Simulation summary

r2SCAN run on AgGe₂SiP₄ (space group Fmm2, orthorhombic) finished: Im ε_inter at ħω = 0.5 eV = 1.5, Im ε_inter at ħω = 0.75 eV = 2.9, Im ε_inter at ħω = 1 eV = 2.8, Im ε_inter at ħω = 1.25 eV = 3.7, Im ε_inter at ħω = 1.5 eV = 7.1, Im ε_inter at ħω = 2 eV = 8.4
r2SCAN shifted to the HSE06 gap run on Ba₂AmB₆O₁₂ (space group R3̄, rhombohedral) finished: n_o(589 nm) = 1.83, refractive index along the c axis at 589 nm = 1.78